Simulation summary

crystal; space group; system; functional; remark; result
monoclinic Pb₂CdO₂Cl₂; C2/m; 2D sheet, 1L; rev-vdW-DF2; -; electron affinity (EA) 3.0 eV
hexagonal intermetallic HfPtGa; P6̄2c; Sn replacing Ga, 1-in-12 replacement; GGA-PBEsol; -; ΔE_sub 0.4 eV
monoclinic scandium indium nitride (Sc₅InN₆); P2/m; Sn replacing Sc (site 3 of 3), 1-in-10 replacement; GGA-PBEsol; -; ΔE_sub 5.0 eV
rhombohedral lanthanum hafnium oxide (La₄Hf₃O₁₂); R3̄; -; MACE-MPA-0 (machine-learned potential); -; V/N 14 A^3/atom
monoclinic potassium yttrium bismuth sulfide (K₂YBiS₄); P2/m; neutral K vacancy defect (site 1 of 2), supercell size: 32 atoms, reference: pure elements; GGA-PBEsol; -; formation enthalpy 3.1 eV
WMo2Cr; F-43m; (110) surface, 6.5 Å film; r2SCAN meta-GGA; doubtful; largest local magnetic moment (spin contribution) 3.050 μ_B
MgY3Pd2CuAl2; Amm2; (010) surface, 6.2 Å film; GGA-PBEsol; -; near-Fermi-level density of states (DOS, window half-width ≈ 0.2 eV) 0.742 states/eV per atom
cubic intermetallic FePd₇; Fm3̄m; Ni replacing Fe, 1-in-4 replacement; DFT-LDA; -; ΔE_sub 0.4 eV
orthorhombic Cu₂SiSe₃; Imm2; -; MS0; -; near-Fermi-level density of states (DOS, window half-width ≈ 0.4 eV) 0.097 states/eV per atom
tetragonal ordered BeSe₀.₂₅Te₀.₇₅; P4̄m2; S replacing Te (site 1 of 2), 1-in-24 replacement; HSE06 hybrid DFT; -; "calculated largest energy gap near the Fermi level 2.627 eV; calculated E_LUMO − E_HOMO 2.627 eV"
MgHg2Zn2Se5; I-4m2; (100) surface, 6.2 Å film; GGA-PBEsol; -; electron affinity (EA) 4.2 eV
cubic intermetallic CaCuBi(110) surface; F4̄3m; 4.7 Å thick layer; r2SCAN meta-GGA; doubtful: it includes the strain energy of another functional's geometry; surface energy γ 0.7 J/m²
monoclinic intermetallic Ru₂Ir₂Co₃; Cm; -; PBEsol+DMFT; -; "largest screened d-shell local moment in the paramagnetic phase 0.735 μ_B; largest instantaneous d-shell magnetic moment 1.616 μ_B; quasiparticle mass renormalisation 1.798"
CaAl2Te4; I422; (100) surface, 16.0 Å film; r2SCAN meta-GGA; -; electron affinity (EA) 3.9 eV
monoclinic lutetium zirconium oxide (Lu₂Zr₂O₇); C2/m; (010) surface plane, 9.2 Å thick layer; r2SCAN meta-GGA; -; electron affinity (EA) 2.3 eV
cubic intermetallic TiAu₂Al(110) surface; Fm3̄m; 11.3 Å thick layer; EAM (force field); -; surface energy γ 1.0 J/m²
tetragonal ordered Sr₀.₅Ca₀.₅O; P4/mmm; N replacing O (next to 2 Ca and 4 Sr), 1-in-16 replacement; vdW-DF-C09; -; "total spin moment per cell 1 μ_B; largest local magnetic moment (spin contribution) 0.691 μ_B"
BaTiAs2O8; C2/m; Ge substituting for As, 1 in 8; HISS; -; "calculated largest energy gap near the Fermi level 3.660 eV; calculated E_LUMO − E_HOMO 3.660 eV; total spin moment per cell 1 μ_B; largest local magnetic moment (spin contribution) 0.808 μ_B"
palladium vanadium telluride (PdV₂Te₆); -; 2D sheet; GGA-PBEsol; -; near-Fermi-level density of states (DOS, window half-width ≈ 0.4 eV) 0.522 states/eV per atom
HoNi2B2C; I4/mmm; -; r2SCAN meta-GGA; -; V/N 11 A^3/atom
tetragonal beryllium cadmium oxide (BeCdO₂); I4̄2d; (110) surface plane, 4.9 Å thick layer; optB86b-vdW; -; electron affinity (EA) 4.0 eV
Ru3PtPd2Si3; Pm; Zn substituting for Pt, 1 in 4; r2SCAN meta-GGA; -; ΔE_sub 1.0 eV
Cs4Au2AsSb; Amm2; neutral As-on-Sb antisite, 32-atom cell, from the pure elements; PET-MAD-S 1.6 (machine-learned potential); -; formation enthalpy 0.2 eV
monoclinic lead hafnium oxide (PbHfO₃); C2/m; (110) surface plane, 3.7 Å thick layer; GGA-PBEsol; -; ionization potential 5.5 eV
tetragonal calcium ruthenium iridium silicide (Ca₂RuIr₃Si₄); P4̄m2; Y replacing Ca, 1-in-8 replacement; DFT-LDA; doubtful: it includes the strain energy of another functional's geometry; ΔE_sub -0.8 eV
MnPbTeO6; P312; neutral F interstitial, 27-atom cell, from the pure elements; r2SCAN+rVV10; not the ground state; formation enthalpy 0.1 eV
monoclinic titanium vanadium oxide (TiVO₄); P2₁/m; (010) surface plane, 5.5 Å thick layer; PBEsol+SOC; -; "largest local magnetic moment (spin contribution) 0.939 μ_B; maximum absolute local orbital moment 0.016 μ_B"
monoclinic bismuth titanium oxide (Bi₂Ti₂O₇); C2/m; -; r2SCAN meta-GGA; -; electron effective mass 1.07 m₀
orthorhombic ordered In₀.₈₇₅Ga₀.₁₂₅P; Fmm2; neutral P vacancy defect (site 4 of 4), supercell size: 32 atoms, reference: pure elements; r2SCAN meta-GGA; -; formation enthalpy 2.9 eV
Ga2AsSb; Pmn21; Zn substituting for Ga (site 3 of 4), 1 in 16; GGA-PBEsol; -; ΔE_sub 0.5 eV
monoclinic potassium cadmium tin sulfide (K₂CdSnS₄); C2; (100) surface plane, 10.6 Å thick layer; mBEEF; -; ionization potential 6.1 eV
monoclinic thorium indium lead telluride (ThIn₂PbTe₄); P2/m; -; DD-r2SCANH; -; "calculated largest energy gap near the Fermi level 0.945 eV; calculated E_LUMO − E_HOMO 0.945 eV"